Calculated properties

Compound & Symmetry & System & Theory & Remark & Substitution energy [eV] \\
\hline
Hf$_5$GaSb$_3$ & P6$_3$/mcm & Ge$_{Ga}$ center, 1 out of 4 & DFT (LDA) & doubtful: it includes the strain energy of another functional's geometry & -0.25 \\